Simulation summary

disordered RuO2 layer on Ru(0001), with 3.8 OH per nm² (a model of ruthenium's native oxide) versus amorphous SiO2 with 4.1 OH per nm², initial uptake of HfCl4 after the inhibitor (dimethylamino)trimethylsilane (100 Pa; a layer with a one-molecule gap in each cell wherever it stays), precursor pressure at the surface 10 Pa / transition-state theory on optB88-vdW//r²SCAN+rVV10 (no better than guessing on published processes) (remark: r2SCAN+rVV10 missed its lab check on sticking probabilities; first steps on ideal surfaces, not a film's selectivity; one patch of a glass that a learned potential made; the slab has a lower form; this approach missed its lab check on selectivity; uptake on SiO2 may be too high; uptake on oxidised Ru is rough) / log10 of the uptake rate on oxidised Ru over that on SiO₂ at 150 °C 0.4 / log10 of the uptake rate on oxidised Ru over that on SiO₂ at 250 °C 1.0